* Ir(111), with a quarter layer of O in fcc hollows (2×2), etch step *Ir + *OH + HBr(g) → *Ir-Br + H2O(g) (HBr turning OH into H2O; once the site has reacted with 1 HBr), 1.02 nm² cell: r2SCAN+rVV10 (remark: the reference surface relaxed to a lower form) length of the newly formed Ir-Br bond in the product 2.56 Å